Computed values

r²SCAN gives GeCl2 (germanous chloride) (P21/c, monoclinic) an effective mass of electrons of 0.56 mₑ.

r²SCAN predicts that Cl1 Se2 Sn2 Tl1 (Pmn21, orthorhombic) has an effective mass of electrons of 0.22 mₑ.

r²SCAN predicts that Ge1 Li2 O6 Te1 (R3, rhombohedral) has an effective mass of electrons of 0.56 mₑ.

HSE06 with spin-orbit coupling where it matters predicts that vacancy-ordered double perovskite cesium hexaiodohafnate (carriers: both) has an effective mass of electrons of 1.44 mₑ.

r²SCAN+rVV10 predicts that Mn1 Na1 Sb1 (Cmcm, orthorhombic) has an effective mass of electrons of 1.07 mₑ.

r²SCAN predicts that Tl2GeF6 (thallium hexafluorogermanate) (P-3m1, trigonal) has an effective mass of electrons of 0.59 mₑ.

r²SCAN predicts that chalcopyrite-type copper iron diselenide has an effective mass of electrons of 1.88 mₑ.

r²SCAN predicts that O6 Sb1 Sn1 Y1 (P312, trigonal) has an effective mass of electrons of 0.40 mₑ.

r²SCAN+rVV10 gives Cl2 Mg1 O2 Sr2 (I4/mmm, tetragonal) an effective mass of electrons of 0.51 mₑ.

r²SCAN+rVV10 predicts that Ba1 Pb2 S3 (C2/m, monoclinic) has an effective mass of electrons of 0.30 mₑ.

r²SCAN gives Mn2 S1 Se1 (R-3m, rhombohedral) an effective mass of electrons of 1.46 mₑ.

r²SCAN+rVV10 predicts that SbSCl (antimony sulfochloride) (Pnma, orthorhombic) has an effective mass of electrons of 0.65 mₑ.

r²SCAN predicts that Ag2SeO4 (silver(I) selenate) (P31m, trigonal) has an effective mass of electrons of 0.41 mₑ.

r²SCAN gives In1 Li1 Mg1 O6 Te1 (R3, rhombohedral) an effective mass of electrons of 0.40 mₑ.

r²SCAN+rVV10 gives Mg3Ga4Se9 (P-3m1) an effective mass of electrons of 0.16 mₑ.

r²SCAN gives Ba2PbThO6 (R-3) an effective mass of electrons of 0.60 mₑ.

r²SCAN+rVV10 gives Au2 Bi1 K1 (P4/nmm, tetragonal) an effective mass of electrons of 0.16 mₑ.

r²SCAN predicts that Ca1 H1 P1 Zn1 (P3m1, trigonal) has an effective mass of electrons of 0.48 mₑ.

r²SCAN gives Al3 Ga5 O16 Sr4 (P1, triclinic) an effective mass of electrons of 0.41 mₑ.

r²SCAN predicts that LiGaN (P-3m1) has an effective mass of electrons of 0.39 mₑ.

GGA-PBE gives MgCl2 (anhydrous magnesium chloride) (R-3m, rhombohedral) an effective mass of electrons of 0.44 mₑ.

r²SCAN predicts that GaP (gallium monophosphide) has an effective mass of electrons of 0.34 mₑ. In experiments on it, the electron mass is 0.35 m_e (zincblende).

r²SCAN predicts that In1 P2 Sr1 Zn1 (R-3m, rhombohedral) has an effective mass of electrons of 0.23 mₑ.

r²SCAN predicts that CuI (P-3m1) has an effective mass of electrons of 0.26 mₑ. Experiment gives CuI (F-43m) an electron mass of 0.3 m_e (from emission band temperature shift, exciton-electron collision emission).

r²SCAN, without spin-orbit coupling gives Ca1 Li1 Sb1 (P-62m, hexagonal) an effective mass of electrons of 0.34 mₑ.

r²SCAN+rVV10 predicts that In4 S1 Se1 Te4 (Pc, monoclinic) has an effective mass of electrons of 0.18 mₑ.

r²SCAN predicts that Ag2 Mg1 Se2 (P-3m1, trigonal) has an effective mass of electrons of 0.11 mₑ.

r²SCAN gives Pd1 S4 Zr2 (Pm, monoclinic) an effective mass of electrons of 0.53 mₑ.

r²SCAN+rVV10 predicts that BiAlBr6 (P-1) has an effective mass of electrons of 0.95 mₑ.

r²SCAN predicts that As1 Ca1 Nb1 Se1 (P63mc, hexagonal) has an effective mass of electrons of 0.92 mₑ.

r²SCAN predicts that H1 S1 Tl1 (Cmc21, orthorhombic) has an effective mass of electrons of 0.33 mₑ.

r²SCAN predicts that LiZn2BO4 (I-42m) has an effective mass of electrons of 0.39 mₑ.